First-principles data

formula; symmetry; case; functional; remark; surface energy γ [J/m2]
half-Heusler LiMgSb; -; (110) facet; r2SCAN; -; 0.1
CdGaSbS; Pmn2₁, #31; (100) facet; r²SCAN+rVV10; -; 0.6
tantalum nickel boride (Ta₃NiB₃); Cmcm, #63; (010) facet, non-spin-polarized; r2SCAN; -; 3.5
Fe₃Ir₈ intermetallic; C2/m, #12; (10-1) facet; r2SCAN; -; 2.8
Sr₂H₃I; P-3m1, #164; (10-11) facet; r2SCAN; -; 0.3
InSnF3; Cm; (100) surface; r²SCAN+rVV10; perhaps lowered by a distortion; 0.3
Ti5Si3; P63/mcm; (11-22) surface; r2SCAN; -; 2.2
MnCuGa intermetallic; P6₃/mmc, #194; (11-24) facet; r2SCAN; -; 1.4
Na3CrF6; P21/c; (10-1) surface; r²SCAN+U; -; 0.6
CaSeO3; P21/c; (100) surface; r2SCAN; -; 0.3
Li2SnS3; C2/c; (101) surface; r2SCAN; -; 0.4
erbium lead hydride (ErPbH); P-6m2, #187; (11-20) facet; r²SCAN+rVV10; -; 1.1